Relaxed structures from a DFT study of the aqueous equilibrium [Hf(OH)4(H2O)2] + C9H7NO ⇌ [Hf(C9H6NO)(OH)3(H2O)] + 2 H2O; ligand, in any protonation state: 8-hydroxyquinolinate

They can include metastable forms and fragments. Learned potentials proposed many of the starting structures.

A dissolved species (9 C, 11 H, 1 Hf, 1 N and 5 O atoms, singlet), relaxed in B3LYP-D4 in a continuum of water:
27
pbc="F F F"
Hf 0.084 2.306 -0.586
O -1.412 1.214 0.427
C -1.385 -0.108 0.566
C -2.354 -0.85 1.23
C -2.242 -2.259 1.319
C -1.179 -2.944 0.758
C -0.167 -2.22 0.073
C 0.967 -2.812 -0.543
C 1.893 -2.015 -1.186
C 1.699 -0.616 -1.218
N 0.652 -0.031 -0.653
C -0.277 -0.804 -0.016
H -3.206 -0.335 1.68
H -3.023 -2.813 1.846
H -1.102 -4.031 0.831
H 1.094 -3.897 -0.501
H 2.773 -2.442 -1.669
H 2.419 0.033 -1.72
O -0.541 4.134 0.023
O 1.085 2.061 1.525
O -0.759 2.296 -2.41
O 1.977 2.642 -1.184
H 1.804 2.668 1.762
H -1.696 2.119 -2.575
H 2.803 2.184 -0.984
H -0.4 4.495 0.908
H 0.496 2.023 2.296

A dissolved species (9 C, 13 H, 1 Hf, 1 N and 6 O atoms, singlet), relaxed in B3LYP-D4 in a continuum of water:
30
pbc="F F F"
Hf -2.631 -0.447 -0.99
O -0.668 -1.171 -0.704
C 0.471 -1.18 -0.05
C 0.992 -2.333 0.54
C 2.232 -2.329 1.216
C 2.992 -1.18 1.323
C 2.512 0.022 0.746
C 3.227 1.247 0.804
C 2.715 2.393 0.227
C 1.466 2.328 -0.411
N 0.791 1.187 -0.471
C 1.252 0.019 0.072
H 0.414 -3.257 0.462
H 2.591 -3.262 1.659
H 3.954 -1.175 1.84
H 4.193 1.267 1.314
H 3.252 3.341 0.261
H 0.993 3.195 -0.876
O -2.288 0.512 1.156
O -4.396 0.584 -1.181
O -3.514 -1.864 0.2
O -1.616 1.327 -1.541
O -2.771 -1.418 -2.767
H -2.065 -1.996 -3.088
H -2.034 2.194 -1.445
H -2.092 -0.103 1.882
H -3.728 -1.789 1.138
H -4.438 1.454 -1.6
H -1.626 1.219 1.222
H -0.181 1.215 -0.938

A dissolved species (9 C, 13 H, 1 Hf, 1 N and 6 O atoms, singlet), relaxed in B3LYP-D4 in a continuum of water:
30
pbc="F F F"
Hf -1.502 2.366 -0.287
O -1.366 0.42 0.377
C -0.738 -0.648 0.844
C -1.057 -1.186 2.09
C -0.401 -2.331 2.592
C 0.587 -2.964 1.864
C 0.948 -2.455 0.589
C 1.952 -3.056 -0.217
C 2.26 -2.521 -1.449
C 1.56 -1.371 -1.88
N 0.622 -0.788 -1.155
C 0.291 -1.294 0.069
H -1.838 -0.698 2.678
H -0.687 -2.715 3.575
H 1.098 -3.85 2.247
H 2.469 -3.943 0.156
H 3.026 -2.962 -2.09
H 1.782 -0.918 -2.852
O -0.451 1.407 -2.048
O -2.015 3.246 1.468
O -0.969 4.103 -1.205
O 0.71 2.406 0.576
O -3.367 2.142 -1.018
H -3.824 2.809 -1.548
H 0.214 1.915 -2.536
H -1.384 3.535 2.14
H -0.422 4.17 -1.999
H 1.216 1.577 0.545
H 1.295 3.085 0.203
H -0.008 0.517 -1.73

A dissolved species (9 C, 11 H, 1 Hf, 1 N and 5 O atoms, singlet), relaxed in B3LYP-D4 in a continuum of water:
27
pbc="F F F"
Hf 0.637 0.079 -2.969
O 0.891 0.644 -0.98
C 0.672 0.871 0.296
C 1.187 1.986 0.96
C 0.946 2.21 2.333
C 0.188 1.333 3.085
C -0.359 0.183 2.462
C -1.147 -0.771 3.157
C -1.658 -1.878 2.505
C -1.384 -2.044 1.139
N -0.647 -1.156 0.482
C -0.116 -0.042 1.073
H 1.79 2.693 0.386
H 1.373 3.099 2.802
H 0 1.502 4.146
H -1.344 -0.615 4.22
H -2.265 -2.62 3.024
H -1.753 -2.891 0.56
O 2.627 0.146 -3.353
O -0.402 1.808 -3.243
O 0.24 -0.651 -4.819
O -0.227 -1.601 -2.11
H -0.477 -1.335 -0.557
H 3.235 0.522 -2.7
H -0.812 1.972 -4.104
H -0.486 -1.191 -5.155
H -0.708 -2.252 -2.638

A dissolved species with 12 outer waters (9 C, 35 H, 1 Hf, 1 N and 17 O atoms, singlet), relaxed in B3LYP-D4 in a continuum of water:
63
pbc="F F F"
Hf 0.227 -0.675 -0.801
O -1.256 -1.535 0.507
C -1.262 -2.834 0.796
C -2.203 -3.45 1.611
C -2.13 -4.842 1.867
C -1.133 -5.632 1.325
C -0.15 -5.038 0.489
C 0.92 -5.746 -0.117
C 1.828 -5.073 -0.911
C 1.678 -3.683 -1.108
N 0.687 -2.993 -0.558
C -0.221 -3.64 0.231
H -3.002 -2.849 2.052
H -2.888 -5.295 2.512
H -1.085 -6.704 1.528
H 1.014 -6.821 0.053
H 2.66 -5.593 -1.388
H 2.382 -3.125 -1.728
O -0.402 1.236 -0.385
O 1.367 -0.544 1.199
O -0.859 -0.887 -2.462
O 2.003 -0.432 -1.713
H 2.047 0.172 1.294
H -1.825 -0.721 -2.496
H 2.881 -0.181 -1.349
H 0.039 1.787 0.296
H 0.723 -0.395 1.94
O -3.584 -0.159 -2.353
H -4.169 -0.892 -2.107
H -3.479 0.369 -1.527
O 0.792 3.079 1.414
H 0.402 3.803 0.867
H 0.145 2.932 2.141
O -3.037 1.315 -0.044
H -2.041 1.264 -0.141
H -3.248 0.692 0.668
O 4.405 0.632 -0.769
H 3.996 1.037 0.026
H 4.433 1.36 -1.432
O -2.852 3.736 1.19
H -3.701 4.176 1.347
H -3.062 2.898 0.703
O -0.38 3.046 -2.343
H -1.177 2.964 -2.889
H -0.448 2.318 -1.662
O 4.274 2.616 -2.733
H 4.19 3.499 -2.344
H 3.358 2.376 -3.032
O -0.641 4.845 -0.172
H -0.587 4.324 -1.004
H -1.48 4.552 0.248
O 3.026 1.582 1.462
H 3.471 1.691 2.316
H 2.283 2.238 1.452
O -0.751 -0.209 2.887
H -1.197 -0.58 2.095
H -1.015 0.736 2.931
O 1.826 1.687 -3.491
H 1.836 0.896 -2.896
H 1.068 2.222 -3.168
O -1.311 2.537 3.12
H -1.964 3.008 2.547
H -1.422 2.902 4.011

A dissolved species with 12 outer waters (9 C, 35 H, 1 Hf, 1 N and 17 O atoms, singlet), relaxed in B3LYP-D4 in a continuum of water:
63
pbc="F F F"
Hf 0.289 -0.193 -0.249
O -1.471 -1.029 0.617
C -1.754 -2.329 0.55
C -2.889 -2.916 1.093
C -3.11 -4.309 0.953
C -2.219 -5.125 0.282
C -1.044 -4.56 -0.283
C -0.06 -5.295 -0.995
C 1.049 -4.646 -1.502
C 1.187 -3.255 -1.306
N 0.284 -2.539 -0.65
C -0.818 -3.162 -0.14
H -3.611 -2.293 1.626
H -4.014 -4.74 1.39
H -2.399 -6.197 0.177
H -0.191 -6.371 -1.132
H 1.82 -5.187 -2.052
H 2.054 -2.717 -1.695
O 0.012 1.665 0.546
O 1.159 -0.857 1.733
O -0.581 0.158 -2.064
O 2.214 -0.19 -0.891
H 2.132 -0.68 1.833
H -1.445 0.619 -2.051
H 2.933 -0.43 -0.28
H -0.563 1.826 1.324
H 0.683 -0.544 2.551
O -1.83 1.913 2.625
H -2.137 2.737 3.031
H -2.556 1.605 2.018
O -0.233 0.036 3.837
H -0.782 -0.662 4.225
H -0.871 0.693 3.468
O 2.146 3.347 0.668
H 1.378 2.717 0.674
H 1.74 4.229 0.507
O -2.9 1.831 -1.717
H -2.273 2.588 -1.61
H -3.537 2.106 -2.394
O -3.489 0.789 0.811
H -3.396 1.236 -0.06
H -2.827 0.057 0.756
O -0.815 3.567 -1.235
H -0.291 3.301 -2.03
H -0.53 2.897 -0.56
O 3.029 2.272 -1.766
H 2.797 2.782 -0.957
H 2.796 1.346 -1.502
O 0.704 5.594 -0.134
H 0.181 6.051 0.542
H 0.076 4.957 -0.557
O 3.786 -0.365 1.571
H 4.428 -0.892 2.07
H 3.995 0.585 1.774
O 4.194 2.274 2.086
H 5.022 2.609 1.709
H 3.476 2.747 1.594
O -1.186 -1.983 -3.68
H -0.946 -1.237 -3.074
H -1.314 -2.742 -3.093
O 0.678 2.374 -3.253
H 1.555 2.406 -2.801
H 0.284 1.53 -2.929
